DFT results

| compound | space group | case | theory | remark | mean radial displacement of the defect's first coordination shell (positive outward) [angstrom] | largest host-atom relaxation distance [angstrom] |
|---|---|---|---|---|---|---|
| Ga3Al4BN8 | Cm | neutral missing nitrogen atom (v_N) (site 2 of 6), simulation box of 48 atoms | HSE06 | - | 0.523 | 0.523 |
| MgGaAlO4 | C2/m | neutral missing oxygen atom (v_O) (next to 3 Ga and 2 Mg), simulation box of 42 atoms | r²SCAN | - | -0.018 | 0.262 |
| CdZn3Se4 | Cm | neutral Zn vacancy (site 1 of 3), 32-atom cell | r²SCAN | - | -0.071 | 0.185 |
| BaMg2AgSi | I4mm | neutral missing silver atom (v_Ag), simulation box of 25 atoms | r²SCAN | - | 0.135 | 0.345 |
| RhPd2In4 | I4/mmm | neutral missing palladium atom (v_Pd), simulation box of 28 atoms | r²SCAN | - | -0.035 | 0.040 |
| Ti3Ta4SiC4 | P3m1 | neutral Ti vacancy (site 2 of 3), 48-atom cell | r²SCAN | - | 0.035 | 0.105 |
| YScTl2Te4 | P2/m | neutral missing tellurium atom (v_Te) (next to 1 Sc, 3 Tl and 2 Y), simulation box of 32 atoms | r²SCAN | - | -0.199 | 0.562 |
| langasite Ba3Fe3Si2TaO14 | - | neutral missing iron atom (v_Fe), simulation box of 46 atoms | HSE06 | not the ground state | 0.202 | 0.830 |
| HfZrMoRh | P4mm | neutral Hf vacancy, 32-atom cell | r²SCAN | - | -0.060 | 0.201 |
| CaRu2P2 | I4/mmm | neutral missing calcium atom (v_Ca), simulation box of 25 atoms | r²SCAN | - | 0.002 | 0.037 |
| CaPdNi2 | R-3m | neutral missing calcium atom (v_Ca) (6-fold site), simulation box of 36 atoms | r²SCAN | - | -0.109 | 0.264 |
| SrBiO2Cl | P21/m | neutral missing oxygen atom (v_O) (3-fold site), simulation box of 30 atoms | HSE06 | - | -0.078 | 0.219 |
| Ga5AlN4P2 | R3 | neutral missing phosphorus atom (v_P) (next to 1 Al and 3 Ga), simulation box of 24 atoms | r²SCAN | - | -0.173 | 0.323 |
| LaZnSbO | R-3m | neutral missing oxygen atom (v_O), simulation box of 32 atoms | r²SCAN | - | 0.143 | 0.172 |
| FeIr4Al3 | P4/mmm | neutral Ir vacancy, 32-atom cell | r²SCAN | - | -0.099 | 0.113 |
| potassium tantalate | C2/c | neutral missing tantalum atom (v_Ta) (4-fold site), simulation box of 40 atoms | r²SCAN | - | -0.070 | 0.885 |
| Sc3In2Al | P4/mmm | neutral Sc-on-In antisite, 24-atom cell | r²SCAN | - | 0.026 | 0.045 |
| Fe3GaSn2 | P6/mmm | neutral missing gallium atom (v_Ga), simulation box of 36 atoms | r²SCAN | - | 0.007 | 0.018 |
| Cu2InAlSSe3 | P1 | neutral Cu-on-Al antisite, 40-atom cell | r²SCAN | - | -0.004 | 0.079 |
| Si2CGe | Cm | neutral missing silicon atom (v_Si) (site 6 of 8), simulation box of 48 atoms | r²SCAN | - | 0.450 | 0.535 |
| InGaN2 | Cc | neutral missing indium atom (v_In) (site 1 of 2), simulation box of 32 atoms | r²SCAN | - | 0.160 | 0.241 |
| Ta3Au2 | I4/mmm | neutral missing gold atom (v_Au), simulation box of 25 atoms | r²SCAN | - | -0.052 | 0.102 |
| FePtPdCu | I-4m2 | neutral palladium on the platinum site (Pd_Pt), simulation box of 32 atoms | r²SCAN | - | 0.001 | 0.012 |
| La3Rh2Pt7 | C2/m | neutral missing platinum atom (v_Pt) (6-fold site), simulation box of 36 atoms | r²SCAN | - | 0.004 | 0.054 |
| Sr5Pd2Sn | Fmmm | neutral Sr vacancy (3-fold site), 32-atom cell | r²SCAN | - | 0.234 | 0.925 |
| In6GaAs2Sb5 | Cm | neutral missing arsenic atom (v_As) (next to 3 Ga and 1 In), simulation box of 42 atoms | r²SCAN | - | -0.081 | 1.160 |
| TaNb5As3P3 | Imm2 | neutral missing phosphorus atom (v_P) (site 1 of 3), simulation box of 48 atoms | r²SCAN | - | 0.025 | 0.069 |
| HgZnSe2 | P-4m2 | neutral Hg-on-Se antisite, 32-atom cell | HSE06 | - | 0.074 | 0.729 |
| Sn2GeSi2 | P1 | neutral missing germanium atom (v_Ge) (next to 1 Si and 3 Sn), simulation box of 30 atoms | r²SCAN | - | -0.346 | 0.523 |
| HfPt7 | C2/m | neutral Hf-on-Pt antisite (next to 12 Pt), 32-atom cell | r²SCAN | - | -0.008 | 0.037 |
| IrSn4 | C2/m | neutral missing tin atom (v_Sn), simulation box of 30 atoms | r²SCAN | - | 0.203 | 0.282 |
| Cr3Se4 | P-1 | neutral selenium on the chromium site (Se_Cr) (site 2 of 2), simulation box of 28 atoms | PBEsol | - | 0.225 | 0.564 |